Simulation summary

formula & space group & theory & ε$_{∞}$ (r2SCAN) & measured \\
\hline
GaO$_{6}$Tb$_{3}$ & Cmc2$_{1}$ & r²SCAN & 3.90 & - \\
cubic AlAs & - & r²SCAN & 8.20 & electronic permittivity = 8.16 (300 K) \\
MgSe$_{2}$Zn & Pmn2$_{1}$ & r²SCAN & 5.20 & - \\
Be$_{4}$CdTe$_{5}$ & I$\bar{4}$m2 & r²SCAN & 7.10 & - \\